trigonal Ca1 Sn2 (P3̄m1) by r2SCAN → volume 30.4 A^3/atom
MgRuGa (Pmmm), +2.4% biaxial strain in the (100) plane by r²SCAN+rVV10 → volume 18.4 A^3/atom
tetragonal As4 Cd2 Ge1 Si1 (I4̄2m) by LDA → volume 24.0 A^3/atom
YHfTaO6 (P42nm) by MACE-MPA-0+D3(BJ) (machine-learned potential) → volume 13.1 A^3/atom
rhombohedral Al1 Bi2 O6 Sc1 (R3), (0001) in-plane biaxial strain of -0.75% by PBEsol → volume 12.1 A^3/atom
Zn6SSe2Te3 (Pm) by PBEsol → volume 24.4 A^3/atom
tetragonal Hg1 Sb4 Sn2 Zn1 (I4̄), P = 4.5 GPa by PET-OMat-S (machine-learned potential) → volume 31.5 A^3/atom
tetragonal Ga1 In1 (P4/mmm) by r2SCAN → volume 22.2 A^3/atom